Computed values

r2SCAN+rVV10 with HSE06 band edges gives a Pt(110)/hexagonal GaN(11-20) stack, fit 2 (remark: this method failed a lab check: a barrier's change between two metals on one substrate) an electron Schottky barrier of 1.46 eV and a hole Schottky barrier of 1.74 eV. In the lab, Pt on GaN shows a Schottky barrier for electrons of 1.04 eV (n-type) and a Schottky barrier for holes of 1.4 eV (chemically cleaned, air-exposed surface, SXPS).

r2SCAN+rVV10 with HSE06 band edges predicts that an YCu₅(0001)/hexagonal BN(0001) stack (remark: this method failed a lab check: a barrier's change between two metals on one substrate) has an electron Schottky barrier of 2.17 eV and a hole Schottky barrier of 3.35 eV.

r2SCAN+rVV10 with HSE06 band edges gives a TiRu(110)/t-ZrO₂(100) stack (remark: this method failed a lab check: a barrier's change between two metals on one substrate) an electron Schottky barrier of 1.43 eV and a hole Schottky barrier of 4.27 eV.

r2SCAN+rVV10 with HSE06 band edges predicts that a TaO₂(110)/BAs(111)B stack, fit 2 (remark: this method failed a lab check: a barrier's change between two metals on one substrate) has an electron Schottky barrier of 1.57 eV and a hole Schottky barrier of 0.181 eV.

r2SCAN+rVV10 with HSE06 band edges predicts that a TaTe₂(20-1)/LiBr(100) stack (remark: this method failed a lab check: a barrier's change between two metals on one substrate) has an electron Schottky barrier of 3.85 eV and a hole Schottky barrier of 2.28 eV.

r2SCAN+rVV10 with HSE06 band edges predicts that Fm-3m Cu(100) on P63mc BeO(10-10) (remark: this method failed a lab check: a barrier's change between two metals on one substrate) has an electron Schottky barrier of 5.02 eV and a hole Schottky barrier of 4.57 eV.

r2SCAN+rVV10 with HSE06 band edges gives a Cu₃Al(001)/B(10-11) stack (remark: this method failed a lab check: a barrier's change between two metals on one substrate) an electron Schottky barrier of 1.39 eV and a hole Schottky barrier of 0.667 eV.

r2SCAN+rVV10 with HSE06 band edges gives I4/mmm In(101) on P-4m2 AlInAs2(112) [zincblende (110)] (remark: this method failed a lab check: a barrier's change between two metals on one substrate) an electron Schottky barrier of 0.749 eV and a hole Schottky barrier of 0.649 eV.